Crystal & Symmetry & Case & Functional & Remark & Calculated band gap [eV] & expt. \\
\hline
CdZnS2 & P-4m2 & at 1 GPa & PBE0 & - & 3.17 & - \\
wurtzite ZnS & P63mc & - & LAK & - & 3.28 & band gap 3.91 eV (2H, 2 K, gap at Gamma) \\
calcium magnesium arsenide CaMg$_{2}$As$_{2}$ & P-3m1, trigonal & - & DD-PBE0 & - & 1.82 & - \\
vanadium selenide VSe & P6$_{3}$/mmc, hexagonal & -1% uniaxial strain along [0001] & PBEsol+DMFT & not the ground state & 0.69 & - \\
Cu$_{2}$GaAlOSe$_{3}$ & P1, triclinic & on the lattice of Cu2InAlOSe3 & evGW0@r²SCAN & - & 1.31 & - \\
yttrium indium selenide YInSe$_{2}$ & R-3m, rhombohedral & - & DFT-HSE06 & - & 0.98 & - \\
Al$_{3}$GaC$_{2}$O$_{2}$ & Fmm2, orthorhombic & - & DFT (LDA) & - & 1.00 & - \\
CaZn$_{4}$Se$_{4}$Te & Imm2, orthorhombic & - & DFT-HSE06 & - & 2.02 & - \\